Computed values

[optB88-vdW//PBE0-D3(BJ)] gas-phase reaction AlH2I → AlH + HI (remark: the same calculation in ωB97M-V missed its lab check): molar enthalpy of reaction at 298 K = 251.6 kJ mol⁻¹
[r2SCAN-D4//PBE0-D3(BJ)] gas-phase reaction Al(CH3CH(CH2)CH3)F2 → Al(CH3)F2 + CH3CHCH2 (remark: the same calculation in ωB97M-V missed its lab check): molar enthalpy of reaction at 298 K = 79.7 kJ mol⁻¹
[r2SCAN-D4//ωB97X-D3(BJ)] gas-phase reaction Ru(chd)(CO)2 + Si(OH)3(Si(OH)3) → Ru(Si(OH)3)2(chd)(CO)2, second reactant: a molecular model of an oxygen vacancy, which is an Si-Si bond; surface modeled: silica; chd: 1,3-cyclohexadiene (remark: not checked against measurements): enthalpy change from reactants to products at 298 K = -172.4 kJ mol⁻¹
[r2SCAN-D4//PBE0-D3(BJ)] the gas-phase reaction GaH2(NiPr2) → GaH2(NHiPr) + propene (remark: not checked against measurements): reaction enthalpy change, ΔH_rxn (298 K) = 63.5 kJ mol⁻¹
[r2SCAN-D4//ωB97X-D3(BJ)] insertion AlH(CH3)2(g) + SiH2(g) → Al(SiH3)(CH3)2(g): enthalpy change from reactants to products at 298 K = -253.3 kJ mol⁻¹
[CCSD(T)//PBE0-D3(BJ)] gas-phase reaction AlCl3 → AlCl2 + Cl (remark: not checked against measurements): molar enthalpy of reaction at 298 K = 479.2 kJ mol⁻¹
[PW6B95-D3(BJ)//ωB97X-D3(BJ)] gas-phase reaction MoCl5 + Si(NH2)(OSiH3)3 → Mo(NH2)Cl4 + SiCl(OSiH3)3, second reactant: a molecular model of an amino group on oxide; surface modeled: silicon oxynitride (remark: not checked against measurements): enthalpy change from reactants to products at 298 K = -49.0 kJ mol⁻¹
[CCSD(T)//PBE0-D3(BJ)] the gas-phase reaction Si(NHtBu)(OMe)3 → Si(NH2)(OMe)3 + Me2C=CH2 (remark: not checked against measurements): reaction enthalpy change, ΔH_rxn (298 K) = 65.0 kJ mol⁻¹
[CCSD(T)//ωB97X-D3(BJ)] the gas-phase protolysis ZrF4 + HCl → ZrClF3 + HF (remark: the same calculation in ωB97M-V missed its lab check on transition metals' reaction enthalpies): enthalpy change from reactants to products at 298 K = 21.6 kJ mol⁻¹
[r2SCAN-D4//PBE0-D3(BJ)] the gas-phase reaction ZnHMe → Zn + CH4 (remark: not checked against measurements): reaction enthalpy change, ΔH_rxn (298 K) = -20.0 kJ mol⁻¹
[ωB97M(2)//PBE0-D3(BJ)] the gas-phase reaction Al(C2H5)2(acac) → Al(C2H5)2 + acac, acac: acetylacetonate (remark: not checked against measurements): molar enthalpy of reaction at 298 K = 580.4 kJ mol⁻¹
[CCSD(T)//PBE0-D3(BJ)] gas-phase reaction SiF3(NEt2) → SiHF3 + EtN=CHMe (remark: not checked against measurements): reaction enthalpy change, ΔH_rxn (298 K) = 145.3 kJ mol⁻¹
[PBE0-D3(BJ)] gas-phase reaction Sn(OMe)4 + NH3 → Sn(NH2)(OMe)3 + MeOH (remark: not checked against measurements): reaction enthalpy change, ΔH_rxn (298 K) = 12.1 kJ mol⁻¹, entropy change of the reaction at 298 K and 1 bar = 25 J/(mol K)
[CCSD(T)//PBE0-D3(BJ)] gas-phase reaction Al(CH3)3 → Al(CH3)2 + CH3 (remark: not checked against measurements): molar enthalpy of reaction at 298 K = 344.6 kJ mol⁻¹
[rev-vdW-DF2//PBE0-D3(BJ)] the gas-phase reaction WO2F2 → WOF2 + O (remark: not checked against measurements): molar enthalpy of reaction at 298 K = 732.6 kJ mol⁻¹
[ωB97M-V//PBE0-D3(BJ)] gas-phase reaction SiMe2Cl2 + H2O → SiMe2Cl(OH) + HCl: reaction enthalpy change, ΔH_rxn (298 K) = -4.5 kJ mol⁻¹, free energy change ΔG for the reaction at 298 K, 1 bar = -7 kJ mol⁻¹, free energy change ΔG for the reaction at 500 K, 1 bar = -9 kJ mol⁻¹, free energy change ΔG for the reaction at 700 K, 1 bar = -11 kJ mol⁻¹